Calculated properties

amorphous InGaZnO₄ quenched at 3 K/ps, O atom (bonded to 2 Ga and 2 Zn; to 1 Ga and 2 Zn without the defect; 2.96 Å from the defect) at interstitial H (charge +1; as a hydroxyl; nearest metals Ga at 2.2 Å, Zn at 2.4 Å, Zn at 2.4 Å, Zn at 2.5 Å and In at 2.7 Å) by r2SCAN meta-GGA (remark: not checked against measurements; a learned potential made the glass; without the cell's charged background, about 0.2 eV higher per unit of positive charge; with the core hole its sign may differ) → O 1s BE shift (initial state only) vs. mean O BE of the defect-free film -0.12 eV, initial-state oxygen 1s core-electron binding energy minus that of the same atom without the defect 0.10 eV
reaction Ir(hfac)(CO)2* → Ir(CO)2* + hfac* on Ir(211) precovered with 2.2 B per nm², 1.82 nm² cell, hfac: hexafluoroacetylacetonate by rev-vdW-DF2 (remark: this method missed its lab check on clean surfaces' barriers; DFT didn't follow the whole path; it binds differently on the clean surface) → transition-state destabilization relative to the clean surface, both energies referenced to the gas (positive = less stable) 1.40 eV
VN (#187), Ga dissolved, rich limits set by the pure elements or spontaneous vacancies, ignoring other compounds by RPBE on r²SCAN geometries (remark: not checked against measurements) → equilibrium interstitial diffusion activation energy Q in the V-rich limit, measured from its lowest-energy site 7.48 eV, equilibrium interstitial diffusion activation energy Q in the N-rich limit, measured from its lowest-energy site 9.43 eV
m-ZrO₂, C–Mg defect pair (C_{O}–Mg_{Zr}), charge -1, spin 1/2, on the O site with 3 Zr at a mean 2.09 Å, about C1 symmetry, nucleus: Mg with 6 O at 2.03 to 2.43 Å and 1 C at 2.50 Å, part of the defect, 2.5 Å from the atom with the most spin by PBEsol on HSE06 geometries (remark: this charge is never the stable one; the isotropic part lacks core polarization) → isotropic hyperfine constant a(²⁵Mg) 0.46 MHz, axial component b of the ²⁵Mg hyperfine tensor (A∥ = A_iso + 2b) -0.12 MHz
β-Si3N4(0001) with 6.0 NH2 and 6.0 NH per nm², band of the symmetric N-H stretch of hydrogen-bonded NH2 bonded to Ru and Si (one mode per cell) at the reacting site after the step Ru(dmbd)(CO)3 → Ru(dmbd)(CO)2* + CO (dmbd = 2,3-dimethylbutadiene), 1.5 nm² cell by rev-vdW-DF2 (remark: the product may have lower forms) → avg. bond length (stretching bonds) 1.033 Å
Fe_In near the a-HfO₂/a-In₃GaZn₂O₈ interface, 0.7 Å into the amorphous In3GaZn2O8 from interface 2, at a site bonded to 6 O, Fermi level at the VBM of amorphous In3GaZn2O8, against bcc Fe and tetragonal In by r2SCAN meta-GGA (remark: one site in one model; includes a wider rearrangement of the stack; not converged with the cell's size; not checked against measurements) → defect formation energy E_f for q = +2 0.07 eV
rhombohedral LaAlO3 (R-3c), Fe on Al's site, net spin 5 μB at charge 0 and 4 μB at charge -1 by HSE06 hybrid DFT (remark: such energies were too low in their lab check) → vertical emission energy for radiative electron capture at charge state 0 0.78 eV, vertical absorption energy for exciting an electron from the defect at charge -1 to the conduction band 2.80 eV, vertical transition energy for radiative hole capture, initial charge state -1 2.66 eV, vertical hole photoionization energy of the defect in charge state 0 4.68 eV
8-cation-layer unsupported (100) slab of anatase TiO₂ (space group I41/amd), 2×1 cell, with 3 × (O added as a peroxide) on each face per 72 Å² cell by r²SCAN+rVV10 (remark: not checked against measurements; the k-mesh can miss a band edge) → mean ionization potential (IP) of the top and bottom surfaces 6.71 eV, electron affinity averaged over both surfaces 4.81 eV, calculated Eg (counting any surface states) 1.90 eV
the reaction SiH4* → SiH3* + H* on Si-terminated tetragonal MoSi2(112) precovered with 6.5 I per nm², 1.24 nm² cell by RPBE//rev-vdW-DF2 (remark: the layer has a lower arrangement that the search missed; the surface itself rearranges) → transition-state energy relative to the gas-phase reactant 1.97 eV
ZnSnO₃ (amorphous), reaction Zn-O + H2 → Zn-H + H-O of one molecule with one Zn-O bond, at one 1.88 Å bond picked for a low product, with the attacked Zn bonded to 4 O, and the leaving O to 3 Zn at angles of 97° and 101° to the bond, before the molecule comes by r²SCAN+rVV10 (remark: a learned potential made the glass) → net Bader charge of the zinc atom under attack 1.27 e, atoms-in-molecules (AIM) net charge of the leaving oxygen -1.24 e
amorphous In-Zn oxide (In:Zn = 1:5), Zn atom (bonded to 4 O; 3.30 Å from the defect) at interstitial H (charge -1; as H on metal; nearest metals Zn at 1.6 Å, Zn at 1.9 Å, Zn at 2.1 Å, Zn at 3.0 Å and Zn at 3.1 Å) by HSE06 on r²SCAN geometries (remark: such values missed their lab check; a learned potential made the glass; usually not the lowest form at this charge) → C_Q(⁶⁷Zn) -22.6 MHz
pristine copper (111) substrate, O atom (in OH; bonded to H, and to 3 Cu of the surface) of the adsorbed product of the step H2O → OH* + H* (H2O dissociates at a bond to H), coverage 1.14 per nm² by PBEsol ΔSCF on r²SCAN+rVV10 geometries (remark: not checked against measurements; the product may have lower forms) → shift in O 1s core ionisation energy (binding energy plus adsorbate-free surface work function) relative to oxygen attached to 2 H in H₂O gas -3.66 eV
PCH₃* → CH₃* + P*, Al/Cu-terminated η2-CuAl(001), axes b < c < a by harmonic transition-state theory on RPBE//rev-vdW-DF2 → log10 of the forward rate constant in s⁻¹ at 200 °C 0.3, log10 of the forward rate constant in s⁻¹ at 300 °C 2.5, log10 of the forward rate constant in s⁻¹ at 400 °C 4.1, log10 of the site-normalized backward rate constant in s⁻¹ at unit coverages, 300 °C -2.8
bare β-Ga2O3(010), reaction Ga(SCH3)3* + 3 H* (on O) → Ga vacancy holding 3 H + Ga(SCH3)3(g) at a top Ga atom (originally bonded to 3 O), 1.37 nm² cell by ωB97M-V//r²SCAN+rVV10 (remark: not checked against measurements; a state may be metastable; the surface is metastable, as it has a lower form) → ΔE_des of the etch product 4.16 eV
reaction Ti(CH3)2Cp2* + H* → Ti(CH3)2(Cp)* + CpH* on Si/Ti-terminated Ti5Si3(0001) by r²SCAN+rVV10//rev-vdW-DF2 (remark: the same calculation in rev-vdW-DF2 missed its lab check; run without spin, with rev-vdW-DF2's change with spin added; the program warned about an electronic state; a much lower path may exist; only an estimate, as no saddle converged) → E_act vs. separately adsorbed reactants 2.10 eV
interstitial O near the interface of amorphous Al2O3 on amorphous SiO2, 2.0 Å into the amorphous Al2O3 from interface 1, bonded to 3 Al at charge +2, bonded to 4 Al at charge -2 by HSE06 hybrid DFT (remark: one site in one model) → total spin magnetization in charge state -1 1 μB, O–Al bond length, the shortest bond of the O atom, in charge state -1 1.754 Å, net atomic charge on the O atom from IAO population analysis, charge state -1 -0.91 e, max. Hirshfeld spin per atom (O, q = -1) 0.62 μB